Calculated properties

When Cl7 Nb3 Se5 (space group P21/m, #11) is calculated with r²SCAN+rVV10, the mean Bader charge (Nb) is 1.85 e, the mean Bader charge (Se) is -0.28 e and the mean Bader charge (Cl) is -0.60 e.